DFT (PBEsol) run on SnSi7Ge8 in Pm, -2% biaxial strain in the (100) plane finished: lattice constant a = 6.943 Å, lattice parameter b = 3.888 Å, lattice constant c = 12.89 Å, crystal density = 4.335 g/cm3, mean nearest-neighbour (NN) spacing = 2.379 Å, shortest Si nearest-neighbour distance = 2.338 Å
DFT (PBE) run on ZrSnSe₄, sheet finished: density of states N(E) averaged over approximately E_F ± 0.2 eV = 0.192 states/eV per atom
MACE-MPA-0 (machine-learned potential) run on MnCoNi₆ in C2/m, monoclinic finished: bulk elastic modulus = 189 GPa
PBE+U run on NaTl2CoF6 in P-1 finished: average volume per atom = 15.8 Å³ per atom
MEAM (force field) run on NiCu5 in P4/mmm, +1% uniaxial strain along [100] finished: E_strain = 0.548 meV/atom, uniaxial tensile stress (negative in compression) = 1.474 GPa
WC run on AgLiCu2Te2 in P-3m1 finished: average volume per atom = 19.0 Å³ per atom
PBE+U run on CuCrV₂O₆ in C2, monoclinic finished: largest on-site spin moment = 2.940 μB
r2SCAN meta-GGA run on SrCaHf2O6 in P4/mmm (remark: doubtful: it includes the strain energy of another functional's geometry) finished: ΔH_f = -3.64 eV atom⁻¹